Compound  Symmetry  Case  Method  Remark  Result
Hf(NH2)Cl2* → Hf(HCl)(NH)Cl* on Hf/N-terminated HfN(100)  -  -  harmonic transition-state theory on optB88-vdW//rev-vdW-DF2  the same calculation in rev-vdW-DF2 missed its lab check on barriers; the path's real top is probably higher; only an estimate, as no saddle converged  log10 k_fwd (s⁻¹) at 200 °C -7.6; log10 k_fwd (s⁻¹) at 300 °C -3.6; log10 k_fwd (s⁻¹) at 400 °C -0.8; log10(k_−1/s⁻¹), reverse step, T = 300 °C 12.7
wurtzite GaN  P63mc, #186  Al_{Ga}-Cd_{Ga} pair, spin-1/2 center with charge 0, near-Cs symmetry  r²SCAN on HSE06 geometries  -  net spin magnetization summed over all Al sites 0.00 electrons; net spin magnetization summed over all Cd sites 0.04 electrons; net spin magnetization summed over all Ga sites -0.03 electrons; net spin magnetization summed over all N sites 0.99 electrons
monoclinic Ga2O3  -  N_{i}, charge 0, 1 unpaired e⁻, defect conc. 1E20/cm³  PBEsol (partly with r²SCAN force constants) + T-matrix and Boltzmann transport  the same calculation in r2SCAN missed its lab check; leaves out scattering by the defect's spin or reorientation; the longest shear waves are probably too slow  avg. phonon-defect relaxation rate 1/τ_def (f = 1 THz) 0.29 ns⁻¹
gaseous Fe(C2H4)(CO)4  -  name: tetracarbonyl(ethylene)iron  binary-encounter-Bethe (BEB) theory on G0W0 levels//ωB97X-D3(BJ)  not checked against measurements  10 eV total electron ionisation (EI) cross-section 0.411 Å²; 12 eV total electron ionisation (EI) cross-section 1.09 Å²; 15 eV total electron ionisation (EI) cross-section 2.30 Å²; 20 eV total electron ionisation (EI) cross-section 5.97 Å²; 30 eV total electron ionisation (EI) cross-section 12.6 Å²; 50 eV total electron ionisation (EI) cross-section 18.8 Å²